Simulation summary

With r²SCAN, we obtain for YLuN2 (P-3m1) (at 16 GPa) a lattice constant a of 3.323 Å, a unit-cell edge length c of 16.30 Å, a mass density of 9.329 g/cc, a mean nearest-neighbour (NN) spacing of 2.347 Å, a minimum first-shell distance around Lu of 2.331 Å and a maximum distance from Lu to its first-shell neighbors of 2.333 Å.